Simulation summary

Au7Ca2Ga2 (C2/m, No. 12) by r²SCAN -> interband part of Im ε(ω) at a photon energy of 3 eV 6.0, interband part of Im ε(ω) at a photon energy of 5 eV 5.5
BaMgZn2 (Pnma) by r²SCAN -> cell volume per atom 27 Å^3/atom